We ran PBEsol on RuNi3Si2 (space group P4mm) and found that its lowest ω_opt(Γ) (< 0 if imaginary) is 134.0 cm⁻¹.
When AlSc₂Cu₃O₆ (space group #12) is calculated with HSE06, the calculated bandgap energy is 3.56 eV.
When NaSiH (space group #11) is calculated with AM05, the formation energy from the elements is -0.03 eV per atom.
When Sn2Cl3Br (space group Cmcm) is calculated with LDA (remark: doubtful: it includes the strain energy of another functional's geometry), the formation energy from the elements is -1.03 eV per atom.
We ran HSE06 on Ga₂Cu₂Te₃S (space group #5) and found that its calculated bandgap energy is 1.44 eV.
When Cs₂SeI₄ (space group #139) ((001)-plane biaxial strain: +2.4%) is calculated with SOGGA, the calculated min. direct gap is 1.602 eV.
We ran SevenNet-0 (machine-learned potential) on NbTaSc₆O₂ (space group #225) and found that its transverse acoustic velocity vT in polycrystalline form is 3.744 km s⁻¹ and its Debye temperature from elastic wave velocities is 479.0 K.
We ran PBEsol on Zn3SnO (space group Pm-3m) and found that its V/N is 15.5 Å^3/atom.
When MoN2 (space group P-6m2) (+2.25% biaxial strain in the (0001) plane, other dimensions held) is calculated with r²SCAN, the E_strained − E_unstrained is 20.65 meV per atom and the mean in-plane stress σ∥ (positive = tensile) is 15.00 GPa.
We ran PBEsol on AgYSe₂ (space group #5) and found that its effective mass of electrons is 0.47 m_e.
We ran vdW-DF3-opt2 on HgCu₂GeSe₂Te₂ (space group #42) ((010)-plane biaxial strain: -1.6%) and found that its average DOS within approximately ±0.2 eV of the Fermi level is 0.085 states/eV per atom.
When Li₄K₂PSb (space group #25) is calculated with PET-MAD-S 1.6 (machine-learned potential), the formation energy from the elements is -0.67 eV per atom.
When AlWNbTi (space group #99) (2.5 GPa) is calculated with r²SCAN, the unit-cell edge length a is 3.262 angstrom, the c-axis length is 6.100 angstrom, the crystal density is 8.994 g/cm3, the mean nearest-neighbour distance is 2.744 angstrom, the distance from aluminum to the closest atom in its first coordination shell is 2.778 angstrom and the longest Al–X distance (X = first-shell neighbor) is 3.262 angstrom.
When MgLiKTe₂ (space group #156) is calculated with HSE06, the effective mass of electrons is 0.22 m_e.
When Co2AlSi (space group Immm) is calculated with TM, the average DOS within approximately ±0.4 eV of the Fermi level is 0.312 states/eV per atom, the spin polarization P close to the Fermi level is 55.80 % and the maximum spin magnetic moment on a single atom is 0.647 Bohr magnetons.
We ran r²SCAN on CuAcSO₆ (space group #149) (remark: doubtful) and found that its hole effective mass (harmonic mean over directions) is 5.841 m_e.
When ZnCaSi₂N₄ (space group #82) is calculated with HLE17, the effective mass of electrons is 0.35 m_e.
We ran r²SCAN on Ag₂CaSe₄ (space group #88) and found that its average DOS within approximately ±0.4 eV of the Fermi level is 0.283 states/eV per atom.
We ran HSE06 on Cd₂GeSiAs₃P (space group #1) (remark: doubtful: it includes the strain energy of another functional's geometry) and found that its energy relative to the composition-weighted average of Cd₂GeSiP₄ and Cd₂GeSiAs₄ in their I4̄ forms is 2.861 meV per atom.
We ran PBEsol on Sn₆Se₅Te (space group #12) (remark: without LO-TO splitting) and found that its highest optical phonon frequency at Γ is 134 cm⁻¹.
When InPt (space group #194) is calculated with OFR2, the V/N is 20.1 Å^3/atom.
We ran vdW-DF-cx on GaZnAu₂La (space group #119) (remark: doubtful: it relaxed to a cell whose proportions differ from the given one's by over 8%) and found that its average DOS within approximately ±0.2 eV of the Fermi level is 0.574 states/eV per atom.
When Ga₅N₄Sb (space group #119) is calculated with MACE-MPA-0 (machine-learned potential) (remark: doubtful: it relaxed to a cell whose proportions differ from the given one's by over 8%), the polycrystalline shear modulus in the Voigt-Reuss-Hill approximation is 16.28 GPa, the Hill-averaged Young's modulus is 45.78 GPa, the elastic stiffness constant C11 is 160.5 GPa, the elastic stiffness constant C12 is 29.54 GPa, the elastic stiffness constant C13 is 61.90 GPa and the elastic stiffness constant C33 is 104.8 GPa.
We ran r2SCANh on AgKGeCl₆ (space group #216) and found that its calculated bandgap energy is 2.88 eV.
When MoB₃ (molybdenum triboride) (space group #166) is calculated with optB88-vdW, the calculated bandgap energy is 0.00 eV.
We ran r2SCAN+rVV10 on ZnCuNiSr (space group #160) and found that its calculated bandgap energy is 0.00 eV.
We ran r²SCAN on SrCaBi2B2S8 (space group Cm) and found that its average ε∞ is 5.556 and its zero-frequency electronic refractive index (directional average) is 2.357.
When GaRuSr₂ (space group #160) is calculated with GAM, the average DOS within approximately ±0.2 eV of the Fermi level is 0.882 states/eV per atom.
We ran PBEsol on PbK₂STe (space group #11) (remark: without LO-TO splitting) and found that its highest optical phonon frequency at Γ is 285 cm⁻¹.
We ran r²SCAN on TlAgS (space group #62) and found that its lowest ω_opt(Γ) (< 0 if imaginary) is 24.47 cm⁻¹.
When MgHg3ZnTe5 (space group R3m) is calculated with HSE06, the V/N is 33.8 Å^3/atom.
When AlOsMn (space group #129) is calculated with r²SCAN, the lowest ω_opt(Γ) (< 0 if imaginary) is 129.5 cm⁻¹.